Calculated properties

Crystal  Space group  System  Theory  Result
NV⁻ in diamond with back Si at (+1, −2, −0.5)% strain  -  -  Ours   (PBE, 216 sites)  longitudinal zero-field splitting 2217 MHz; transverse ZFS E 45.9 MHz; dipolar hf parameter b (¹³C, C1) 24.2 MHz
O6RhScSr3  R-3c  ion: Cu, by: interstitial, directions: 1  r²SCAN (on a learned potential's structures, which DFT didn't relax again where its forces were small, with any size correction from that potential's own relaxations)  Cu interstitial migration barrier 0.87 eV
ZrNF  P21/c  -  r2SCAN  net spin moment 0.00 Bohr magnetons per atom
FOSc  Pmmn  -  r²SCAN+D4  net spin moment 0.00 Bohr magnetons per atom